| Compound | Symmetry | System | Theory | Remark | Result |
|---|---|---|---|---|---|
| gas-phase dissociative electron attachment e⁻ + ScCl3(NCMe) → ScCl2(NCMe)⁻ (rearranged) + Cl | - | NCMe: acetonitrile | PBE0-D3(BJ)//ωB97X-D3(BJ) | not checked against measurements | 0 K thermochemical limit for the reaction 1.78 eV |
| gas-phase dissociative electron attachment e⁻ + MgEt(OH) → MgEt⁻ + OH | - | - | r2SCAN-D4//ωB97X-D3(BJ) | not checked against measurements | 0 K thermochemical limit for the reaction 3.76 eV |
| the gas-phase reaction Zr(NMe2)2(OH)2 → Zr(NMe2)(OH)2 + NMe2 | - | - | a collision-limit estimate on ωB97M-V//PBE0-D3(BJ) | not checked against measurements | upper-limit estimate of log10(k_∞ / s⁻¹) at T = 200 °C -20.3; upper-limit estimate of log10(k_∞ / s⁻¹) at T = 300 °C -13.5; upper-limit estimate of log10(k_∞ / s⁻¹) at T = 400 °C -8.8 |
| the gas-phase reaction AlCl2(NHEt) → AlCl2(NH2) + C2H4 | - | - | transition-state theory on CCSD(T)//PBE0-D3(BJ) | not checked against measurements | lg(k∞/s⁻¹) at T = 200 °C -22.2; lg(k∞/s⁻¹) at T = 300 °C -15.9; lg(k∞/s⁻¹) at T = 400 °C -11.5 |
| two-atom system of uncharged K and Pt in free space | - | lab energies for Pt on stationary K, classical scattering off the repulsive wall of the lowest electronic state found | scalar-relativistic r2SCAN | not checked against measurements | nuclear stopping cross section per target atom at a projectile energy of 599 eV 703 eV Å²; nuclear stopping cross section per target atom at a projectile energy of 1797 eV 1340 eV Å²; nuclear stopping cross section per target atom at a projectile energy of 5990 eV 2500 eV Å²; nuclear stopping cross section per target atom at a projectile energy of 17969 eV 3910 eV Å² |
| amorphous In-Zn oxide (In:Zn = 1:5) | - | O atom (bonded to 4 Zn; 3.91 Å from the defect) at interstitial H (charge +1; as a hydroxyl; nearest metals Zn at 2.5 Å, Zn at 2.5 Å, Zn at 2.5 Å, Zn at 2.6 Å and Zn at 2.7 Å) | r²SCAN | not checked against measurements; a learned potential made the glass; without the cell's charged background, about 0.2 eV higher per unit of positive charge; with the core hole its sign may differ | initial-state ΔBE(O 1s) vs. the O mean in the defect-free film -0.10 eV; O 1s binding energy shift without final-state effects, relative to the same atom in the absence of the defect 0.17 eV |
| gas-phase dissociative ionization e⁻ + InCl2(NMe2) → InCl(NMe2)⁺ (as loosely held pieces) + Cl + 2 e⁻ | - | - | r2SCAN-D4//ωB97X-D3(BJ) | not checked against measurements | 0 K thermochemical limit for the reaction 9.18 eV |
| layered hexagonal (held flat) GaN with Sc on 25% of the cation sites | - | clamped to the wurtzite phase's (0001) plane at +1% biaxial strain, one quasi-random Ga36Sc12N48 cell | PBEsol | not checked against measurements | lattice constant a 3.301 Å; c-axis length 4.800 Å |
| the gas-phase dissociative electron attachment e⁻ + MgCl(SH) → Mg(SH) + Cl⁻ | - | - | r2SCAN-D4//ωB97X-D3(BJ) | not checked against measurements | 0 K thermochemical limit for the reaction 1.14 eV |
| InGaZnO4 | P2/m | vacancy of In next to interstitial H, Ga and Zn ordered in rows, charge -1, spin 1/2, on the In site with 6 O at a mean 2.19 Å, about Cs symmetry, nucleus: In with 6 O at 2.10 to 2.27 Å, 2.23 Å from the atom with the most spin, mean of 2 alike | DD-PBE0 on HSE06 geometries | - | quadrupolar coupling constant C_Q of ¹¹⁵In 158 MHz; spin density integrated over the atom's Voronoi cell -0.005 electrons |
| amorphous indium gallium zinc oxide with an atomic ratio of In:Ga:Zn = 1:2:1 | - | O atom (bonded to 3 In and 1 Ga; 3.33 Å from the defect) at interstitial H (charge -1; as a hydroxyl; nearest metals In at 2.6 Å, Ga at 2.6 Å, In at 2.6 Å, Ga at 2.9 Å and Ga at 3.3 Å) | r²SCAN | such values missed their lab check; a learned potential made the glass; metals trap two of the electrons, and in HSE06 such forms are almost never as stable as charge +1; includes a lasting rearrangement of the glass | C_Q(¹⁷O) 3.88 MHz; electric-field-gradient (EFG) asymmetry η 0.82 |
| a-SiO2 slab with 4.1 surface OH per nm² | - | reaction O-[C3H9Si]* + HfI4 → O-HfI3* + [C3H9Si]I at a full inhibitor layer of (dimethylamino)trimethylsilane (bound by SiMe3(NMe2) + H* → SiC3H9* + C2H7N; 2.8 per nm²), 1.45 nm² supercell | optB88-vdW//r2SCAN+rVV10 | not checked against measurements; one patch of a glass that a learned potential made; the slab has a lower form | saddle-point energy relative to the isolated reactants 1.43 eV; E_TS − E_IS, with the adsorbed state as initial state (IS) 2.06 eV; ΔE_rxn (separated reactants → adsorbed products) -0.21 eV; reaction energy between isolated reactants and isolated products -0.31 eV |
| clean Ru(0001) surface | - | reaction Ru(chd)(CO)3 → Ru(chd)(CO)2* + CO* (Ru(chd)(CO)3 = tricarbonyl(1,3-cyclohexadiene)ruthenium) at a full inhibitor layer of butylphosphonic acid (bound by BuPO3H2 → PC4H10O3* + ½ H2; 5.7 per nm²), 1.57 nm² surface unit cell, gas-phase pressure of 10 Pa | transition-state theory on optB88-vdW//r2SCAN+rVV10 | not checked against measurements; a surface atom is drawn up, over an unknown barrier; from a constrained structure, not a true saddle; other bonds change too; the final products' energy is unknown; the reference layer relaxed to a lower form; the top may be a constrained point on the way into the layer; with estimated vibrations | log₁₀ of the net reaction rate per surface site (s⁻¹) at 150 °C, side reactions ignored -67.1; log₁₀ of the net reaction rate per surface site (s⁻¹) at 250 °C, side reactions ignored -55.0; log₁₀ of the net reaction rate per surface site (s⁻¹) at 350 °C, side reactions ignored -46.8 |
| V | Im-3m | r²SCAN geometry | r²SCAN | - | ρ₀λ figure of merit in the constant-mean-free-path approximation 3.53 ×10⁻¹⁶ Ω m² |
| otherwise bare InP(110) | - | reaction C2H5* → H* + C2H4(g) (β-hydride elimination; the group's β H atom goes to a surface P atom that is bonded to its site) at two bonded surface atoms (In-C2H5 and bare P), 1.47 nm² surface cell | r2SCAN+rVV10 | the reference surface relaxed to a lower form | R(H-P) in the transition-state geometry, new bond 1.55 Å; d(C–H) at the TS (bond cleaved) 1.67 Å; transition-state interatomic distance of the In–C bond broken in the reaction, smaller of two values 2.30 Å; TS bond length of the longer of the two In–C bonds that are cleaved 3.06 Å; lower bound on the size of the imaginary frequency along the reaction coordinate at the TS 795 1/cm |
| gas-phase reaction Hf(tBu)Cl3 → HfCl3 + tBu | - | - | a collision-limit estimate on CCSD(T)//PBE0-D3(BJ) | not checked against measurements | upper-limit estimate of log10(k_∞ / s⁻¹) at T = 200 °C -11.6; upper-limit estimate of log10(k_∞ / s⁻¹) at T = 300 °C -6.2; upper-limit estimate of log10(k_∞ / s⁻¹) at T = 400 °C -2.3 |